First-principles data

With BEEF-vdW on rev-vdW-DF2 geometries, we obtain for an ordered monolayer of the alcohol C8H18O (R-OH → RO* + H*, R = octyl, H* on a surface anion) on pristine (11̄02) face of the α polymorph of Al₂O₃ (2.74 molecules per nm², 2 per cell) (remark: not checked against measurements) a per-molecule reaction energy ΔEr (from the uncoated surface and gaseous reactant, ΔEr < 0 favorable) of -1.92 eV.

Calculations on an ordered monolayer of the aminosilane C15H36N2Si (O-H* + R-SiMe2(NMe2) → O-SiMe2R* + HNMe2, R = 11-aminoundecyl) on 4H-SiC(0001) with one OH on every top-layer Si atom (2.44 molecules per nm², 1 per cell) with r2SCAN+rVV10 on rev-vdW-DF2 geometries (remark: not checked against measurements; on the hexagonally stacked one of this polytype's two terraces) yield a per-molecule reaction energy ΔEr (from the uncoated surface and gaseous reactant, ΔEr < 0 favorable) of -0.98 eV.

With r2SCAN+rVV10 on rev-vdW-DF2 geometries, we obtain for an ordered monolayer of C6H6O (R-OH → RO* + H*, R = phenyl, H* on a surface anion) on unmodified RuO₂ (110) surface (5.1 molecules per nm², 2 per cell) (remark: not checked against measurements; r2SCAN+rVV10's magnetism here may be an artefact; without spin, though the layer may be magnetic) a per-molecule reaction energy ΔEr (from the uncoated surface and gaseous reactant, ΔEr < 0 favorable) of -1.93 eV.

With BEEF-vdW on rev-vdW-DF2 geometries, we obtain for an ordered monolayer of C6H6O (R-OH → RO* + H*, R = phenyl, H* on a surface anion) on pristine m-ZrO₂(1̄11) (2.25 molecules per nm², 1 per cell) (remark: not checked against measurements) a per-molecule reaction energy ΔEr (from the uncoated surface and gaseous reactant, ΔEr < 0 favorable) of -1.49 eV.